Relaxed structures from a DFT study of interstitial O near the interface of orthorhombic Hf0.5Zr0.5O2(100) on amorphous SiO2

They can include metastable forms and reference structures, such as a clean host or a free molecule. Learned potentials proposed many of the starting structures, and made any amorphous part.

A periodic cell (Hf25O175Si37Zr25), relaxed in HSE06:
262
Lattice="11.3069 0 0 0.0483 11.343 0 0 0 25.8547" pbc="T T T"
O 8.648 5.886 0.006
O 9.692 7.971 0.013
O 2.864 5.995 0.14
O 10.988 10.357 0.079
O 6.781 1.054 0.195
O 4.815 7.711 0.235
O 9.338 1.909 0.28
O 7.219 8.827 0.314
O 4.918 4.171 0.431
O 0.309 6.715 0.386
O 2.462 10.882 0.394
Zr 2.417 1.775 0.909
Zr 9.116 4.11 0.961
Hf 1.082 4.923 0.98
Zr 0.044 8.632 1.114
Zr 4.653 5.886 1.301
Hf 3.64 9.473 1.336
Zr 6.889 10.709 1.326
Hf 10.524 0.622 1.409
Hf 5.909 2.789 1.375
Hf 8.266 7.402 1.429
O 4.263 1.581 1.798
O 8.812 10.771 1.795
O 10.913 3.692 1.857
O 6.582 6.243 1.887
O 1.933 8.431 1.857
O 7.698 3.329 2.438
O 0.968 1.092 2.486
O 2.028 3.405 2.452
O 5.374 10.107 2.482
O 8.891 5.618 2.607
O 9.962 7.929 2.559
O 3.234 5.595 2.652
O 4.197 7.932 2.749
O 11.085 10.227 2.676
O 6.505 1.038 2.77
O 5.314 4.029 3.026
O 0.744 6.117 2.976
O 7.534 8.696 2.996
O 3.062 10.715 3.029
O 9.824 1.637 3.131
Zr 0.279 2.852 3.636
Zr 2.423 7.318 3.63
Zr 4.663 0.552 3.673
Zr 7.074 5.117 3.664
Zr 9.322 9.704 3.712
Hf 8.002 1.818 4.032
Hf 3.442 4.085 4.017
Hf 10.326 6.317 4.019
Hf 5.707 8.584 4.027
Hf 1.268 10.897 4
O 3.532 2 4.475
O 10.37 4.254 4.536
O 5.879 6.536 4.51
O 1.298 8.807 4.509
O 8.141 11.107 4.55
O 0.541 1.294 5.048
O 7.335 3.568 5.069
O 2.789 5.822 5.124
O 9.607 8.111 5.067
O 5.098 10.355 5.057
O 1.713 3.558 5.248
O 8.507 5.838 5.237
O 6.206 1.303 5.342
O 4.003 8.081 5.321
O 10.768 10.392 5.27
O 4.715 4.27 5.718
O 0.224 6.553 5.72
O 7.003 8.837 5.708
O 2.519 11.106 5.71
O 9.201 2.038 5.775
Zr 2.336 1.81 6.302
Zr 9.138 4.098 6.309
Zr 4.605 6.343 6.308
Zr 0.108 8.64 6.279
Zr 6.891 10.905 6.304
Hf 10.394 0.645 6.626
Hf 8.161 7.436 6.609
Hf 3.683 9.691 6.633
Hf 5.886 2.898 6.675
Hf 1.389 5.149 6.664
O 6.457 6.262 7.133
O 1.948 8.59 7.148
O 4.163 1.769 7.201
O 10.973 4.005 7.183
O 8.71 10.859 7.194
O 0.854 1.15 7.604
O 7.653 3.459 7.731
O 3.166 5.681 7.701
O 9.928 7.976 7.653
O 5.439 10.255 7.671
O 11.062 10.236 7.834
O 2.014 3.413 7.949
O 8.804 5.711 7.857
O 4.292 8.005 7.903
O 6.552 1.183 7.989
O 0.785 6.294 8.346
O 7.556 8.591 8.344
O 9.804 1.783 8.431
O 5.271 3.992 8.423
O 3.098 10.854 8.379
Zr 6.969 5.244 8.925
Zr 2.525 7.454 8.895
Zr 9.253 9.758 8.898
Zr 4.774 0.66 8.972
Zr 0.206 2.907 8.961
Hf 10.241 6.442 9.194
Hf 1.25 10.844 9.156
Hf 5.735 8.729 9.303
Hf 7.963 1.952 9.362
Hf 3.451 4.06 9.36
O 5.737 6.637 9.701
O 1.244 8.795 9.669
O 10.347 4.382 9.839
O 3.572 1.994 10.006
O 8.338 11.306 9.987
O 0.674 1.24 10.107
O 9.634 8.182 10.244
O 2.762 5.852 10.264
O 5.198 10.495 10.257
O 7.333 3.733 10.421
O 8.446 5.999 10.413
O 10.748 10.405 10.373
O 6.229 1.481 10.641
O 1.638 3.568 10.635
O 3.923 8.228 10.568
O 0.043 6.585 11.019
O 7.054 8.992 10.957
O 9.192 2.244 11.149
O 4.693 4.336 11.054
O 2.302 10.873 11.128
Zr 2.205 1.575 11.52
Zr 9.069 4.308 11.505
Zr 4.485 6.435 11.456
Zr 0.154 8.695 11.458
Hf 10.005 0.439 11.672
Zr 6.762 10.996 11.697
Hf 8.26 7.59 11.845
Hf 1.259 5.291 11.86
Hf 5.931 3.078 12.117
O 6.411 6.419 12.164
O 1.84 8.278 12.305
Hf 3.377 9.532 12.329
O 10.89 4.021 12.522
O 0.298 1.513 12.601
O 8.476 11.164 12.606
O 3.027 5.853 12.837
O 9.913 8.219 12.892
O 3.484 1.026 12.983
O 8.803 5.838 13.002
O 10.981 10.365 12.952
O 6.098 1.304 13.146
O 5.187 10.432 13.099
O 7.474 3.849 13.235
O 4.643 7.779 13.19
O 1.913 3.308 13.279
Si 0.303 2.895 13.414
O 7.316 8.324 13.539
O 4.551 3.454 13.576
Si 6.133 7.28 13.578
Si 4.807 0.545 13.796
O 0.824 5.881 13.777
Si 10.35 9.316 14.03
Si 7.83 5.193 14.152
O 2.729 9.892 14.193
Si 2.296 6.16 14.327
Si 3.186 3.545 14.388
O 6.506 6.062 14.619
O 0.321 8.762 14.829
O 11.049 2.691 14.863
O 9.218 9.632 15.141
O 2.917 4.925 15.175
O 2.544 7.475 15.205
Si 1.89 8.963 15.192
O 4.777 0.709 15.423
O 2.885 2.393 15.486
O 8.696 5.018 15.5
O 0.355 0.309 15.993
Si 11.067 1.787 16.199
Si 4.12 1.869 16.381
O 9.511 7.382 16.461
O 9.514 1.613 16.601
O 5.08 3.182 16.551
Si 9.219 8.972 16.636
Si 9.408 5.798 16.739
O 1.795 9.577 16.709
O 10.805 5.041 17.055
Si 0.552 10.511 17.158
O 0.552 2.66 17.303
O 7.509 3.102 17.35
O 7.797 9.184 17.438
O 10.461 9.694 17.403
Si 6.05 3.611 17.77
O 3.682 1.445 17.888
Si 8.715 2.195 17.872
Si 11.098 3.837 18.113
O 8.639 5.602 18.131
O 6.105 5.186 18.167
O 0.802 0.001 18.513
O 8.109 0.961 18.699
O 9.757 3.12 18.709
Si 7.083 8.95 18.905
Si 7.341 5.843 19.023
O 5.566 2.784 19.068
O 5.469 9.094 19.201
O 0.691 4.36 19.318
O 7.314 7.416 19.301
Si 4.253 1.893 19.357
O 1.276 6.933 19.699
O 7.792 9.989 19.919
Si 8.455 0.088 20.006
Si 0.324 10.991 20
O 4.69 0.574 20.149
O 0.592 9.423 20.137
O 10.071 11.249 20.137
O 3.31 2.717 20.402
O 7.468 5.11 20.45
Si 1.15 5.463 20.369
O 3.099 8.719 20.444
Si 1.558 8.252 20.602
Si 4.7 8.832 20.626
O 2.6 5.127 20.967
O 0.995 0.54 21.115
O 5.07 4.444 21.228
O 7.972 0.92 21.277
O 5.23 7.499 21.384
Si 3.569 3.952 21.452
O 0.132 5.545 21.632
Si 4.665 0.208 21.73
Si 6.579 4.663 21.718
O 5.05 9.983 21.712
O 1.069 7.925 22.117
O 7.197 3.291 22.275
O 3.241 0.463 22.38
Si 7.225 1.695 22.443
Si 1.666 0.72 22.562
O 5.734 1.091 22.556
Si 0.41 6.613 22.821
O 6.513 5.815 22.865
Si 5.483 7.064 22.919
O 3.4 3.705 23.052
O 1.407 2.203 23.15
O 4.085 6.692 23.644
O 1.165 10.997 23.628
O 10.385 6.738 23.708
O 8.079 1.427 23.794
O 1.581 6.153 23.833
O 6.122 8.263 23.817
Si 2.532 2.862 24.143
Si 2.805 6.829 24.618
O 3.358 1.756 24.962
O 2.627 8.485 25.024
O 1.284 8.971 25.096
Si 1.126 10.853 25.239
Si 7.949 1.909 25.303
Si 10.193 6.414 25.304
Si 5.827 8.712 25.326
O 1.876 3.557 25.51
O 10.672 4.757 25.531
O 7.441 3.401 25.668
O 5.195 10.144 25.747
O 0.673 1.102 25.786

A periodic cell (Hf25O175Si37Zr25, charge -1, net moment 1 μB), relaxed in HSE06:
262
Lattice="11.3069 0 0 0.0483 11.343 0 0 0 25.8547" pbc="T T T"
O 8.657 5.863 -0.001
O 9.683 7.95 0.002
O 5.242 7.307 0.083
O 10.825 10.465 0.094
O 6.769 0.994 0.221
O 2.924 5.968 0.181
O 9.309 1.92 0.289
O 7.322 8.855 0.258
O 4.878 4.057 0.447
O 0.298 6.72 0.431
O 2.387 10.941 0.394
Zr 2.39 1.785 0.882
Zr 9.117 4.095 0.965
Hf 1.108 4.939 0.964
Zr 11.309 8.687 1.064
Hf 3.534 9.473 1.233
Zr 4.707 5.786 1.311
Zr 6.87 10.624 1.349
Hf 10.497 0.671 1.438
Hf 5.905 2.725 1.407
Hf 8.256 7.376 1.414
O 4.229 1.54 1.796
O 10.922 3.667 1.845
O 1.854 8.454 1.906
O 8.778 10.822 1.87
O 6.636 6.166 1.954
O 2.031 3.418 2.448
O 0.954 1.109 2.506
O 7.697 3.311 2.463
O 5.314 10.126 2.481
O 8.929 5.587 2.607
O 4.199 7.926 2.622
O 9.915 7.934 2.557
O 3.249 5.603 2.688
O 11.062 10.237 2.675
O 6.468 1.035 2.804
O 7.478 8.736 2.934
O 5.303 4.016 3.033
O 0.746 6.099 3.002
O 3.012 10.708 3.037
O 9.811 1.661 3.177
Zr 0.277 2.864 3.635
Zr 2.426 7.328 3.578
Zr 4.61 0.531 3.656
Zr 7.085 5.099 3.677
Zr 9.302 9.71 3.696
Hf 7.977 1.804 4.045
Hf 3.429 4.09 4.023
Hf 10.324 6.32 4.009
Hf 5.658 8.585 3.981
Hf 1.242 10.893 3.996
O 3.509 1.999 4.488
O 5.85 6.536 4.501
O 1.27 8.795 4.527
O 10.359 4.254 4.552
O 8.124 11.099 4.574
O 0.526 1.297 5.063
O 7.32 3.549 5.096
O 2.767 5.828 5.142
O 9.585 8.109 5.066
O 5.077 10.345 5.056
O 8.486 5.834 5.232
O 1.698 3.561 5.255
O 3.966 8.087 5.264
O 10.739 10.393 5.271
O 6.192 1.29 5.375
O 4.704 4.271 5.73
O 0.184 6.543 5.746
O 6.978 8.823 5.68
O 2.499 11.104 5.718
O 9.184 2.036 5.8
Zr 2.322 1.811 6.296
Zr 9.133 4.094 6.305
Zr 4.588 6.348 6.278
Zr 0.094 8.633 6.264
Zr 6.875 10.887 6.296
Hf 10.384 0.643 6.622
Hf 8.144 7.436 6.592
Hf 3.665 9.688 6.615
Hf 5.877 2.891 6.678
Hf 1.379 5.153 6.661
O 6.441 6.256 7.13
O 1.938 8.58 7.148
O 4.145 1.77 7.213
O 10.963 4 7.195
O 8.693 10.862 7.204
O 0.841 1.149 7.616
O 7.643 3.457 7.746
O 3.161 5.678 7.708
O 9.905 7.979 7.655
O 5.416 10.254 7.67
O 11.053 10.233 7.832
O 8.793 5.71 7.851
O 4.287 8.001 7.877
O 6.534 1.182 8.009
O 2.003 3.413 7.955
O 7.536 8.599 8.332
O 9.794 1.778 8.448
O 5.263 3.988 8.435
O 0.777 6.295 8.356
O 3.084 10.845 8.379
Zr 6.957 5.245 8.913
Zr 2.517 7.454 8.881
Zr 9.242 9.759 8.887
Zr 4.754 0.659 8.968
Zr 0.193 2.906 8.959
Hf 10.228 6.446 9.183
Hf 1.235 10.849 9.15
Hf 5.721 8.733 9.291
Hf 7.948 1.955 9.361
Hf 3.44 4.066 9.351
O 5.723 6.641 9.699
O 1.238 8.797 9.668
O 10.337 4.386 9.841
O 3.558 1.995 10.01
O 8.328 11.308 9.996
O 0.659 1.24 10.12
O 9.624 8.184 10.241
O 2.752 5.855 10.266
O 5.188 10.495 10.26
O 7.321 3.738 10.429
O 8.434 6.004 10.405
O 10.737 10.405 10.367
O 1.625 3.571 10.639
O 3.912 8.23 10.56
O 6.219 1.485 10.652
O 0.031 6.588 11.019
O 7.044 8.993 10.95
O 4.681 4.338 11.059
O 2.297 10.879 11.13
O 9.181 2.249 11.156
Zr 4.48 6.435 11.449
Zr 0.148 8.697 11.447
Zr 2.195 1.583 11.519
Zr 9.063 4.312 11.498
Hf 9.997 0.445 11.664
Zr 6.759 11 11.692
Hf 8.253 7.593 11.832
Hf 1.251 5.297 11.854
Hf 5.927 3.083 12.114
O 6.407 6.416 12.162
O 1.833 8.283 12.304
Hf 3.372 9.534 12.311
O 10.882 4.029 12.527
O 0.284 1.521 12.615
O 8.472 11.166 12.608
O 3.019 5.86 12.835
O 9.907 8.225 12.886
O 10.98 10.37 12.942
O 3.478 1.043 12.984
O 8.8 5.846 12.993
O 5.175 10.439 13.093
O 6.094 1.31 13.153
O 7.472 3.852 13.239
O 4.641 7.778 13.187
O 1.909 3.318 13.279
Si 0.298 2.907 13.419
O 7.311 8.329 13.531
O 4.552 3.467 13.582
Si 6.131 7.281 13.572
Si 4.798 0.551 13.792
O 0.816 5.891 13.776
Si 10.347 9.324 14.017
Si 7.835 5.199 14.146
O 2.728 9.9 14.182
Si 2.289 6.17 14.322
Si 3.182 3.557 14.385
O 6.515 6.069 14.621
O 0.317 8.775 14.824
O 11.063 2.722 14.88
O 9.216 9.639 15.13
O 2.911 4.937 15.173
O 2.537 7.486 15.201
Si 1.887 8.976 15.182
O 4.764 0.709 15.42
O 2.882 2.408 15.488
O 8.718 5.024 15.485
O 0.372 0.338 15.986
Si 11.087 1.815 16.214
Si 4.115 1.872 16.378
O 5.09 3.174 16.55
O 9.532 7.39 16.451
O 9.537 1.625 16.622
Si 9.227 8.978 16.623
Si 9.426 5.805 16.726
O 1.794 9.595 16.698
O 10.821 5.055 17.068
Si 0.554 10.533 17.148
O 0.566 2.686 17.326
O 7.521 3.093 17.355
O 7.805 9.179 17.423
O 10.464 9.714 17.387
Si 6.058 3.594 17.774
O 3.669 1.453 17.883
Si 8.732 2.201 17.891
Si 11.109 3.862 18.14
O 8.637 5.602 18.102
O 6.106 5.169 18.17
O 0.788 0.035 18.497
O 8.135 0.967 18.722
O 9.765 3.138 18.724
Si 7.097 8.943 18.893
Si 7.351 5.833 19.01
O 5.577 2.75 19.061
O 5.489 9.101 19.185
O 7.322 7.405 19.283
Si 4.246 1.885 19.356
O 0.678 4.389 19.361
O 1.282 6.947 19.716
O 7.822 9.972 19.903
Si 8.471 0.074 20.021
Si 0.343 11.011 19.993
O 4.648 0.553 20.141
O 0.636 9.447 20.099
O 10.087 11.244 20.16
O 3.327 2.723 20.406
O 7.512 5.084 20.423
Si 1.197 5.482 20.404
O 3.127 8.719 20.428
Si 1.581 8.274 20.603
Si 4.728 8.826 20.618
O 2.682 5.149 20.908
O 1.017 0.574 21.09
O 5.125 4.417 21.217
O 7.965 0.876 21.301
O 5.274 7.489 21.346
Si 3.613 3.966 21.445
Si 4.645 0.197 21.728
Si 6.631 4.652 21.706
O 0.265 5.556 21.724
O 5.074 9.983 21.698
O 1.083 7.987 22.115
O 7.246 3.275 22.26
O 3.222 0.414 22.395
Si 7.216 1.68 22.449
O 5.707 1.117 22.527
Si 1.653 0.744 22.56
O 6.587 5.82 22.825
Si 0.509 6.674 22.889
Si 5.535 7.06 22.891
O 3.43 3.729 23.04
O 1.434 2.249 23.105
O 4.146 6.641 23.587
O 1.069 11.078 23.621
O 10.445 6.739 23.726
O 6.187 8.299 23.725
O 8.037 1.402 23.814
O 1.68 6.315 23.92
Si 2.548 2.887 24.123
Si 2.974 6.911 24.701
O 3.346 1.758 24.937
O 1.071 9.11 25.131
O 3.046 8.444 25.242
Si 1.018 10.867 25.233
Si 7.913 1.879 25.326
Si 10.215 6.403 25.313
Si 5.926 8.588 25.288
O 1.879 3.577 25.48
O 10.688 4.75 25.534
O 7.402 3.368 25.696
O 0.628 1.149 25.798
O 5.2 9.955 25.79

A periodic cell (Hf25O175Si37Zr25, charge -1, net moment 1 μB), relaxed in HSE06:
262
Lattice="11.3069 0 0 0.0483 11.343 0 0 0 25.8547" pbc="T T T"
O 0.706 0.993 0.002
O 2.93 5.977 0.097
O 6.722 1.131 0.217
O 5.031 7.542 0.191
O 9.324 1.951 0.255
O 0.382 6.827 0.328
O 7.297 8.879 0.289
O 4.964 4.198 0.387
Hf 3.315 9.119 0.636
Zr 9.152 4.154 0.958
Hf 1.159 5.007 1
Zr 11.281 8.775 1.001
Zr 2.473 1.745 1.054
O 3.052 11.07 1.15
Zr 4.7 5.862 1.326
Zr 6.797 10.726 1.287
Hf 5.957 2.877 1.407
Hf 8.291 7.422 1.409
Hf 10.421 0.681 1.46
O 10.936 3.713 1.841
O 1.821 8.378 1.841
O 6.652 6.235 1.875
O 8.701 10.857 1.892
O 4.279 1.872 1.967
O 7.724 3.431 2.449
O 0.89 1.167 2.508
O 2.026 3.442 2.514
O 9.97 8.001 2.514
O 3.175 5.651 2.612
O 8.942 5.672 2.593
O 4.172 8.043 2.582
O 5.484 10.264 2.615
O 11.048 10.292 2.598
O 6.519 1.185 2.77
O 5.308 4.205 3.007
O 0.719 6.105 2.964
O 7.528 8.644 3.005
O 9.781 1.709 3.148
O 3.039 10.958 3.244
Zr 0.264 2.932 3.64
Zr 2.454 7.417 3.559
Zr 4.713 0.658 3.701
Zr 7.092 5.21 3.663
Zr 9.249 9.743 3.687
Hf 7.974 1.882 4.048
Hf 3.428 4.149 4.013
Hf 10.337 6.379 3.993
Hf 5.63 8.682 3.96
Hf 1.196 10.969 4.007
O 10.334 4.312 4.545
O 5.826 6.609 4.475
O 1.249 8.86 4.479
O 3.562 2.101 4.582
O 8.106 11.158 4.577
O 0.502 1.366 5.062
O 7.304 3.629 5.072
O 2.775 5.885 5.098
O 9.587 8.161 5.051
O 5.046 10.431 5.12
O 8.481 5.902 5.227
O 3.945 8.16 5.24
O 10.712 10.452 5.246
O 1.685 3.623 5.259
O 6.188 1.356 5.361
O 4.704 4.348 5.732
O 0.197 6.601 5.728
O 6.964 8.893 5.689
O 9.175 2.097 5.799
O 2.417 11.146 5.774
Zr 0.086 8.69 6.243
Zr 2.318 1.867 6.303
Zr 9.115 4.157 6.3
Zr 4.581 6.418 6.258
Zr 6.86 10.938 6.307
Hf 10.368 0.696 6.619
Hf 1.371 5.206 6.647
Hf 8.128 7.495 6.581
Hf 3.648 9.752 6.62
Hf 5.85 2.956 6.674
O 6.429 6.311 7.119
O 1.923 8.612 7.132
O 4.136 1.821 7.243
O 10.95 4.056 7.189
O 8.683 10.909 7.209
O 0.815 1.206 7.616
O 9.899 8.024 7.639
O 7.62 3.506 7.728
O 3.146 5.732 7.683
O 5.41 10.3 7.698
O 8.778 5.758 7.843
O 11.044 10.276 7.812
O 4.273 8.052 7.866
O 6.525 1.224 8.001
O 1.993 3.459 7.956
O 7.526 8.638 8.337
O 9.775 1.825 8.443
O 5.245 4.036 8.434
O 0.763 6.33 8.351
O 3.074 10.89 8.392
Zr 6.942 5.29 8.905
Zr 2.504 7.488 8.868
Zr 9.234 9.792 8.877
Zr 4.75 0.697 8.978
Zr 0.184 2.944 8.95
Hf 1.219 10.885 9.138
Hf 10.216 6.481 9.172
Hf 5.703 8.771 9.292
Hf 7.935 1.988 9.351
Hf 3.427 4.096 9.355
O 5.702 6.677 9.693
O 1.219 8.827 9.652
O 10.322 4.419 9.838
O 3.552 2.03 10.033
O 8.318 11.338 10.002
O 0.657 1.276 10.105
O 9.61 8.213 10.233
O 2.738 5.884 10.256
O 5.162 10.526 10.276
O 7.304 3.764 10.408
O 8.416 6.033 10.396
O 10.723 10.438 10.355
O 6.205 1.508 10.649
O 1.61 3.6 10.647
O 3.895 8.262 10.559
O 11.323 6.614 11.012
O 7.026 9.019 10.955
O 4.667 4.368 11.062
O 2.258 10.895 11.126
O 9.16 2.273 11.151
Zr 4.457 6.464 11.448
Zr 0.135 8.725 11.433
Zr 2.171 1.599 11.52
Zr 9.042 4.332 11.482
Hf 9.957 0.46 11.656
Zr 6.736 11.018 11.697
Hf 8.234 7.612 11.825
Hf 1.224 5.318 11.852
Hf 5.893 3.09 12.102
O 6.389 6.432 12.154
O 1.817 8.299 12.294
Hf 3.346 9.563 12.306
O 10.858 4.041 12.527
O 0.254 1.527 12.59
O 8.445 11.189 12.62
O 2.999 5.861 12.833
O 9.897 8.224 12.872
O 10.949 10.377 12.935
O 3.438 1.005 12.989
O 8.776 5.852 12.984
O 5.164 10.429 13.094
O 6.05 1.313 13.152
O 7.437 3.855 13.213
O 4.622 7.781 13.192
O 1.874 3.296 13.303
Si 0.258 2.902 13.411
O 7.297 8.334 13.532
O 4.511 3.445 13.576
Si 6.115 7.288 13.568
Si 4.767 0.534 13.794
O 0.799 5.886 13.783
Si 10.332 9.318 14.007
Si 7.808 5.191 14.124
O 2.714 9.892 14.192
Si 2.276 6.157 14.324
Si 3.154 3.533 14.398
O 6.501 6.071 14.614
O 0.302 8.772 14.815
O 10.984 2.665 14.853
O 9.195 9.605 15.124
O 2.893 4.92 15.177
O 2.521 7.472 15.206
Si 1.872 8.962 15.183
O 4.72 0.655 15.426
O 2.869 2.388 15.511
O 8.695 4.958 15.451
O 0.319 0.272 15.954
Si 11.048 1.756 16.183
Si 4.081 1.807 16.401
O 9.518 7.324 16.405
O 5.1 3.067 16.587
Si 9.2 8.907 16.598
O 9.518 1.565 16.655
Si 9.415 5.739 16.681
O 1.763 9.568 16.708
O 10.815 5.003 17.027
Si 0.496 10.481 17.132
O 0.569 2.63 17.261
O 7.776 9.078 17.4
O 10.426 9.636 17.387
O 7.52 2.981 17.468
Si 6.042 3.469 17.831
O 3.622 1.385 17.908
Si 8.773 2.129 17.965
O 8.614 5.522 18.044
Si 11.145 3.813 18.09
O 6.07 5.056 18.173
O 0.672 0.01 18.477
O 9.825 3.098 18.737
O 8.251 0.886 18.832
Si 7.123 8.835 18.892
Si 7.338 5.721 18.969
O 5.542 2.619 19.113
O 5.538 9.053 19.248
O 0.784 4.346 19.257
O 7.299 7.287 19.264
Si 4.182 1.791 19.4
O 1.367 6.898 19.687
O 7.935 9.812 19.88
Si 0.368 10.97 20.005
O 0.77 9.431 20.11
Si 8.567 11.273 20.1
O 4.492 0.445 20.212
Si 1.231 5.422 20.347
O 7.52 4.927 20.351
O 10.128 11.127 20.35
O 3.301 2.666 20.45
O 3.207 8.618 20.484
Si 1.654 8.206 20.607
Si 4.798 8.748 20.685
O 1.092 0.61 21.012
O 2.663 5.072 20.985
O 5.119 4.351 21.277
O 7.865 0.621 21.377
O 5.358 7.41 21.395
Si 3.607 3.886 21.51
O 0.189 5.5 21.587
Si 6.669 4.518 21.657
Si 4.56 0.094 21.802
O 5.108 9.912 21.771
O 1.117 7.883 22.1
O 7.258 3.115 22.158
O 3.13 0.205 22.519
Si 1.581 0.671 22.544
Si 7.156 1.544 22.458
O 5.613 1.066 22.561
O 6.761 5.695 22.762
Si 0.525 6.535 22.801
Si 5.657 6.878 22.901
O 3.423 3.565 23.089
O 1.414 2.124 23.219
O 0.711 11.022 23.448
O 4.33 6.272 23.579
O 1.741 6.014 23.717
O 10.51 6.714 23.689
O 7.996 1.355 23.828
O 6.264 8.099 23.79
Si 2.545 2.776 24.226
Si 3.022 6.675 24.472
O 3.03 8.256 24.672
O 3.33 1.64 25.05
Si 0.539 10.95 25.044
Si 7.913 1.94 25.307
Si 10.271 6.438 25.288
Si 5.939 8.615 25.275
O 1.906 3.519 25.566
O 7.473 3.455 25.641
O 10.758 4.809 25.559
O 5.2 10.01 25.639
O 1.413 9.743 25.651
O 10.433 10.527 25.75
O 8.713 5.908 25.834
O 9.714 7.992 25.793
